Calculated properties

thermal ALD cycle Pt(CH2CHCH2)2 / purge / (CH3)3CNH2 / purge for Pt on Pt(111), doses: 10 Pa for 2 s then 100 Pa for 10 s, with 5 s purges
functional: a mean-field microkinetic model on rev-vdW-DF2 (worse than guessing on published processes)
remark: this model missed its lab check; the precursor already loosens a ligand as it lands; the model has no sink for the precursor's carbon, so any that stays limits growth; no growth of Pt, with solid C favoured; that may be false, as this functional puts deposition too far uphill; a gap in growth may be false, as a full layer can jam in the model
net number of Pt atoms deposited per unit area per cycle at 200 °C: 0.00 atoms/nm²